{"formula": "HgSbP", "sg": "P3m1", "xc": "r²SCAN+rVV10", "computed electronic band gap [eV]": 0.0}
{"formula": "SrSc2O4", "sg": "Ama2", "xc": "DD-r²SCANH", "computed electronic band gap [eV]": 6.4}